Computed values

- wurtzite silicon carbide, (0001) biaxial strain, ε = +1%: GFN1-xTB (tight binding) energy relative to the unstrained structure 3.389 meV atom⁻¹, average of the two in-plane principal stresses (tension taken as positive) 4.723 GPa
- WCoP [Pnma], +3% strain along [010], no Poisson relaxation: PBEsol (remark: doubtful) energy relative to the unstrained structure 12.85 meV atom⁻¹
- ordered Cd0.2Hg0.8S [I-4m2], +1.5% [110] uniaxial strain: PET-OMat-S (machine-learned potential) energy relative to the unstrained structure 0.562 meV atom⁻¹, uniaxial normal stress (compression negative) 0.432 GPa
- ordered W0.5Mo0.5Se2 [P-6m2], (0001) biaxial strain, ε = +2%: rev-vdW-DF2 energy relative to the unstrained structure 10.36 meV atom⁻¹, average of the two in-plane principal stresses (tension taken as positive) 4.040 GPa
- LuScSi2O7 [C2], +1.6% biaxial strain in the (010) plane, other dimensions held: PBEsol energy relative to the unstrained structure 6.752 meV atom⁻¹, average of the two in-plane principal stresses (tension taken as positive) 5.948 GPa
- Bi2Te2S, atomically thin sheet, +4% in-plane biaxial strain: PET-OMAD-S+D3(BJ) (machine-learned potential) energy relative to the unstrained structure 20.05 meV atom⁻¹, average in-plane stress (tensile positive) 2.429 N/m
- SnHfSSe3, atomically thin sheet, +1.5% in-plane biaxial strain: PBEsol energy relative to the unstrained structure 4.226 meV atom⁻¹, average in-plane stress (tensile positive) 1.115 N/m
- silicon dioxide [P6222], +2% (10-10) biaxial strain, out-of-plane dimension fixed: LDA energy relative to the unstrained structure 9.821 meV atom⁻¹, average of the two in-plane principal stresses (tension taken as positive) 5.685 GPa
- rock-salt BaS [Fm-3m], +2% uniaxial strain along [001]: PBE energy relative to the unstrained structure 3.229 meV atom⁻¹, uniaxial normal stress (compression negative) 1.507 GPa
- CdZnO2 [Cm], -1.5% biaxial strain in the (001) plane: CHGNet 0.3.0 (machine-learned potential) energy relative to the unstrained structure 2.220 meV atom⁻¹, average of the two in-plane principal stresses (tension taken as positive) -1.580 GPa
- PtZrSe4 [P2/m], +3% [100] uniaxial strain: PBE+D3(BJ) energy relative to the unstrained structure 2.171 meV atom⁻¹, uniaxial normal stress (compression negative) 1.035 GPa
- Fe2BiTiO6 [R3], (0001) biaxial strain, ε = +1%: MACE-MPA-0 (machine-learned potential) energy relative to the unstrained structure 1.621 meV atom⁻¹, average of the two in-plane principal stresses (tension taken as positive) 2.148 GPa
- MoSiC2 [P63mc], -1% biaxial strain in the (0001) plane: SevenNet-l3i5 (machine-learned potential) energy relative to the unstrained structure 3.209 meV atom⁻¹, average of the two in-plane principal stresses (tension taken as positive) -4.511 GPa
- Bi4Pb7Se13 [C2/m], +1% strain along [100], no Poisson relaxation: PET-OMAD-S (machine-learned potential) energy relative to the unstrained structure 0.516 meV atom⁻¹, uniaxial normal stress (compression negative) 0.568 GPa
- TiO2-II [Pbcn], +1% biaxial strain in the (010) plane, other dimensions held: Buckingham (force field) energy relative to the unstrained structure 3.188 meV atom⁻¹, average of the two in-plane principal stresses (tension taken as positive) 4.963 GPa
- Ni5PdFeMn [Immm], (010) biaxial strain, ε = -1.2%: MACE-MPA-0 (machine-learned potential) energy relative to the unstrained structure 4.145 meV atom⁻¹, average of the two in-plane principal stresses (tension taken as positive) -4.678 GPa